formula & space group & theory & result \\
\hline
LiBe$_{2}$PH$_{2}$ & #11 & r²SCAN & n-type DOS effective mass 1.8 m_e; effective density of states at the conduction band edge at 300 K 6.2e+19 cm⁻³; E$_{CB2}$ − E$_{CB1}$ 0.48 eV; effective mass of a hole (m*$_{h}$) 0.98 m_e; m$_{dh}$* 1.0 m_e; effective density of states for holes at T = 300 K 2.7e+19 cm⁻³ \\
K2TlInBr4 & P2/m & r²SCAN+rVV10 & n-type DOS effective mass 0.45 m_e; effective density of states at the conduction band edge at 300 K 7.5e+18 cm⁻³; E$_{CB2}$ − E$_{CB1}$ 0.49 eV; effective mass of a hole (m*$_{h}$) 4.1 m_e; m$_{dh}$* 8.0 m_e; effective density of states for holes at T = 300 K 5.7e+20 cm⁻³ \\
C$_{7}$H$_{5}$Cl$_{2}$O$_{2}$Re & #11 & r²SCAN+rVV10 & n-type DOS effective mass 1.8 m_e; effective density of states at the conduction band edge at 300 K 6.2e+19 cm⁻³; E$_{CB2}$ − E$_{CB1}$ 0.11 eV; effective mass of a hole (m*$_{h}$) 5.0 m_e; m$_{dh}$* 9.4 m_e; effective density of states for holes at T = 300 K 7.2e+20 cm⁻³ \\
Cs$_{2}$Sr$_{3}$Cl$_{8}$ & #12 & r²SCAN+rVV10 & n-type DOS effective mass 0.49 m_e; effective density of states at the conduction band edge at 300 K 8.7e+18 cm⁻³; E$_{CB2}$ − E$_{CB1}$ 0.96 eV; effective mass of a hole (m*$_{h}$) 11 m_e; m$_{dh}$* 13 m_e; effective density of states for holes at T = 300 K 1.2e+21 cm⁻³ \\
Cs$_{3}$La$_{2}$DyS$_{6}$ & #12 & r²SCAN+rVV10 & n-type DOS effective mass 1.2 m_e; effective density of states at the conduction band edge at 300 K 3.5e+19 cm⁻³; E$_{CB2}$ − E$_{CB1}$ 0.43 eV; effective mass of a hole (m*$_{h}$) 1.5 m_e; m$_{dh}$* 2.9 m_e; effective density of states for holes at T = 300 K 1.3e+20 cm⁻³ \\
CsGaMo$_{2}$O$_{8}$ & #164 & r²SCAN & n-type DOS effective mass 8.2 m_e; effective density of states at the conduction band edge at 300 K 5.9e+20 cm⁻³; E$_{CB2}$ − E$_{CB1}$ 0.09 eV; effective mass of a hole (m*$_{h}$) 4.1 m_e; m$_{dh}$* 6.7 m_e; effective density of states for holes at T = 300 K 4.4e+20 cm⁻³ \\
PuNBr & #129 & r²SCAN+rVV10 & n-type DOS effective mass 2.5 m_e; effective density of states at the conduction band edge at 300 K 1e+20 cm⁻³; energy distance to the next-lowest conduction band with the same spin orientation 0.01 eV; spin splitting between the conduction band edges 1.21 eV; effective mass of a hole (m*$_{h}$) 5.0 m_e; m$_{dh}$* 3.8 m_e \\
MgHfTeO6 & P-31c & r²SCAN & n-type DOS effective mass 0.60 m_e; effective density of states at the conduction band edge at 300 K 1.2e+19 cm⁻³; E$_{CB2}$ − E$_{CB1}$ 0.26 eV; effective mass of a hole (m*$_{h}$) 4.2 m_e; m$_{dh}$* 16 m_e; effective density of states for holes at T = 300 K 1.6e+21 cm⁻³ \\
CH$_{3}$N$_{4}$NaO$_{2}$ & #14 & r²SCAN+rVV10 & n-type DOS effective mass 12 m_e; effective density of states at the conduction band edge at 300 K 1e+21 cm⁻³; E$_{CB2}$ − E$_{CB1}$ 0.00 eV; effective mass of a hole (m*$_{h}$) 7.5 m_e; m$_{dh}$* 10 m_e; effective density of states for holes at T = 300 K 8.2e+20 cm⁻³ \\
Fr$_{2}$PCl$_{5}$ & #107 & r²SCAN+rVV10 & n-type DOS effective mass 2.6 m_e; effective density of states at the conduction band edge at 300 K 1.1e+20 cm⁻³; E$_{CB2}$ − E$_{CB1}$ 0.39 eV; effective mass of a hole (m*$_{h}$) 3.0 m_e; m$_{dh}$* 6.4 m_e; effective density of states for holes at T = 300 K 4.1e+20 cm⁻³ \\
C$_{6}$H$_{12}$N$_{2}$O$_{6}$P$_{2}$Zn$_{2}$ & #14 & r²SCAN+rVV10 & n-type DOS effective mass 3.8 m_e; effective density of states at the conduction band edge at 300 K 1.9e+20 cm⁻³; E$_{CB2}$ − E$_{CB1}$ 0.00 eV; effective mass of a hole (m*$_{h}$) 15 m_e; m$_{dh}$* 24 m_e; effective density of states for holes at T = 300 K 2.9e+21 cm⁻³ \\
NiP$_{2}$O$_{7}$ & #2 & r²SCAN+U & n-type DOS effective mass 3.7 m_e; effective density of states at the conduction band edge at 300 K 1.8e+20 cm⁻³; energy distance to the next-lowest conduction band with the same spin orientation 0.02 eV; effective mass of a hole (m*$_{h}$) 5.6 m_e; m$_{dh}$* 3.8 m_e; effective density of states for holes at T = 300 K 1.9e+20 cm⁻³ \\